DFT results

compound & symmetry & functional & result \\
\hline
YMnRuC₂ & I4̄m2 & r2SCAN meta-GGA & imaginary part of the dielectric constant due to interband transitions at 3 eV 14; imaginary part of the dielectric constant due to interband transitions at 5 eV 9.5 \\
Ti₂VFe₃ & P4/mmm & r2SCAN meta-GGA & imaginary part of the dielectric constant due to interband transitions at 3 eV 20; imaginary part of the dielectric constant due to interband transitions at 5 eV 9.3 \\
Ca3PtSn3Ge2 & P-62m & r2SCAN meta-GGA & imaginary part of the dielectric constant due to interband transitions at 0.5 eV 33; imaginary part of the dielectric constant due to interband transitions at 0.75 eV 25; imaginary part of the dielectric constant due to interband transitions at 1 eV 25; imaginary part of the dielectric constant due to interband transitions at 1.25 eV 19; imaginary part of the dielectric constant due to interband transitions at 1.5 eV 30; imaginary part of the dielectric constant due to interband transitions at 2 eV 25 \\
Nb₂RuAu & P4/mmm & r2SCAN meta-GGA & imaginary part of the dielectric constant due to interband transitions at 0.5 eV 70; imaginary part of the dielectric constant due to interband transitions at 0.75 eV 55; imaginary part of the dielectric constant due to interband transitions at 1 eV 52; imaginary part of the dielectric constant due to interband transitions at 1.25 eV 41; imaginary part of the dielectric constant due to interband transitions at 1.5 eV 32; imaginary part of the dielectric constant due to interband transitions at 2 eV 30 \\
SrN2 & I4/mmm & r2SCAN meta-GGA & imaginary part of the dielectric constant due to interband transitions at 0.5 eV 0.00; imaginary part of the dielectric constant due to interband transitions at 0.75 eV 2.4; imaginary part of the dielectric constant due to interband transitions at 1 eV 8.4; imaginary part of the dielectric constant due to interband transitions at 1.25 eV 13; imaginary part of the dielectric constant due to interband transitions at 1.5 eV 28; imaginary part of the dielectric constant due to interband transitions at 2 eV 9.1 \\
Y₅In₂As & I4/mcm & r2SCAN meta-GGA & imaginary part of the dielectric constant due to interband transitions at 3 eV 11; imaginary part of the dielectric constant due to interband transitions at 5 eV 7.5 \\
ScMo₅ & C2/m & r2SCAN meta-GGA & imaginary part of the dielectric constant due to interband transitions at 3 eV 24; imaginary part of the dielectric constant due to interband transitions at 5 eV 16 \\
Ti₃Ni₇ & C2/m & r2SCAN meta-GGA & imaginary part of the dielectric constant due to interband transitions at 3 eV 25; imaginary part of the dielectric constant due to interband transitions at 5 eV 7.8 \\
CaAg₁₀Al₂ & Fmmm & r2SCAN meta-GGA & imaginary part of the dielectric constant due to interband transitions at 3 eV 4.0; imaginary part of the dielectric constant due to interband transitions at 5 eV 4.1 \\
Ta2NbC3 & Immm & r2SCAN meta-GGA & imaginary part of the dielectric constant due to interband transitions at 0.5 eV 88; imaginary part of the dielectric constant due to interband transitions at 0.75 eV 27; imaginary part of the dielectric constant due to interband transitions at 1 eV 16; imaginary part of the dielectric constant due to interband transitions at 1.25 eV 11; imaginary part of the dielectric constant due to interband transitions at 1.5 eV 9.6; imaginary part of the dielectric constant due to interband transitions at 2 eV 8.5 \\
TiMoFe₄ & F4̄3m & r2SCAN meta-GGA & imaginary part of the dielectric constant due to interband transitions at 0.5 eV 36; imaginary part of the dielectric constant due to interband transitions at 0.75 eV 63; imaginary part of the dielectric constant due to interband transitions at 1 eV 73; imaginary part of the dielectric constant due to interband transitions at 1.25 eV 44; imaginary part of the dielectric constant due to interband transitions at 1.5 eV 35; imaginary part of the dielectric constant due to interband transitions at 2 eV 31 \\
Ba₂RhPt₃Bi₄ & P4̄m2 & r2SCAN+rVV10 & imaginary part of the dielectric constant due to interband transitions at 0.5 eV 39; imaginary part of the dielectric constant due to interband transitions at 0.75 eV 32; imaginary part of the dielectric constant due to interband transitions at 1 eV 28; imaginary part of the dielectric constant due to interband transitions at 1.25 eV 23; imaginary part of the dielectric constant due to interband transitions at 1.5 eV 15; imaginary part of the dielectric constant due to interband transitions at 2 eV 12 \\
Mg₅Zr & C2/m & r2SCAN meta-GGA & imaginary part of the dielectric constant due to interband transitions at 0.5 eV 98; imaginary part of the dielectric constant due to interband transitions at 0.75 eV 55; imaginary part of the dielectric constant due to interband transitions at 1 eV 45; imaginary part of the dielectric constant due to interband transitions at 1.25 eV 35; imaginary part of the dielectric constant due to interband transitions at 1.5 eV 32; imaginary part of the dielectric constant due to interband transitions at 2 eV 23 \\
Y₄SnBi₃ & Pm3̄m & r2SCAN+rVV10 & imaginary part of the dielectric constant due to interband transitions at 0.5 eV 25; imaginary part of the dielectric constant due to interband transitions at 0.75 eV 25; imaginary part of the dielectric constant due to interband transitions at 1 eV 13; imaginary part of the dielectric constant due to interband transitions at 1.25 eV 11; imaginary part of the dielectric constant due to interband transitions at 1.5 eV 11; imaginary part of the dielectric constant due to interband transitions at 2 eV 9.2 \\
BaIn₆Sn & P4/mmm & r2SCAN meta-GGA & imaginary part of the dielectric constant due to interband transitions at 3 eV 14; imaginary part of the dielectric constant due to interband transitions at 5 eV 2.7 \\
La3YCo & C2/m & r2SCAN meta-GGA & imaginary part of the dielectric constant due to interband transitions at 0.5 eV 64; imaginary part of the dielectric constant due to interband transitions at 0.75 eV 46; imaginary part of the dielectric constant due to interband transitions at 1 eV 37; imaginary part of the dielectric constant due to interband transitions at 1.25 eV 31; imaginary part of the dielectric constant due to interband transitions at 1.5 eV 26; imaginary part of the dielectric constant due to interband transitions at 2 eV 23 \\
Cr₃RuRh₂ & P4/mmm & r2SCAN meta-GGA & imaginary part of the dielectric constant due to interband transitions at 0.5 eV 101; imaginary part of the dielectric constant due to interband transitions at 0.75 eV 90; imaginary part of the dielectric constant due to interband transitions at 1 eV 74; imaginary part of the dielectric constant due to interband transitions at 1.25 eV 53; imaginary part of the dielectric constant due to interband transitions at 1.5 eV 43; imaginary part of the dielectric constant due to interband transitions at 2 eV 23 \\
La₂AgZn₅ & Cmcm & r2SCAN meta-GGA & imaginary part of the dielectric constant due to interband transitions at 0.5 eV 90; imaginary part of the dielectric constant due to interband transitions at 0.75 eV 70; imaginary part of the dielectric constant due to interband transitions at 1 eV 47; imaginary part of the dielectric constant due to interband transitions at 1.25 eV 35; imaginary part of the dielectric constant due to interband transitions at 1.5 eV 24; imaginary part of the dielectric constant due to interband transitions at 2 eV 17 \\
Ca₂Pt₃CuGa₄ & P4̄m2 & r2SCAN meta-GGA & imaginary part of the dielectric constant due to interband transitions at 3 eV 5.9; imaginary part of the dielectric constant due to interband transitions at 5 eV 6.3 \\
InGeTe₃ & P2₁/m & r2SCAN+rVV10 & imaginary part of the dielectric constant due to interband transitions at 3 eV 16; imaginary part of the dielectric constant due to interband transitions at 5 eV 8.7 \\
Nb₄C₂AsP & P6̄m2 & r2SCAN meta-GGA & imaginary part of the dielectric constant due to interband transitions at 3 eV 15; imaginary part of the dielectric constant due to interband transitions at 5 eV 11 \\
Er2Ni3Si5 & Ibam & r2SCAN meta-GGA & imaginary part of the dielectric constant due to interband transitions at 0.5 eV 62; imaginary part of the dielectric constant due to interband transitions at 0.75 eV 45; imaginary part of the dielectric constant due to interband transitions at 1 eV 37; imaginary part of the dielectric constant due to interband transitions at 1.25 eV 27; imaginary part of the dielectric constant due to interband transitions at 1.5 eV 21; imaginary part of the dielectric constant due to interband transitions at 2 eV 17 \\
Y₂ZrIr₄Ga₃ & P4̄m2 & r2SCAN meta-GGA & imaginary part of the dielectric constant due to interband transitions at 3 eV 15; imaginary part of the dielectric constant due to interband transitions at 5 eV 8.6 \\
SrLaTi₂O₆ & I4̄2m & r2SCAN+U & imaginary part of the dielectric constant due to interband transitions at 0.5 eV 1.2; imaginary part of the dielectric constant due to interband transitions at 0.75 eV 0.67; imaginary part of the dielectric constant due to interband transitions at 1 eV 0.62; imaginary part of the dielectric constant due to interband transitions at 1.25 eV 0.46; imaginary part of the dielectric constant due to interband transitions at 1.5 eV 0.37; imaginary part of the dielectric constant due to interband transitions at 2 eV 0.55 \\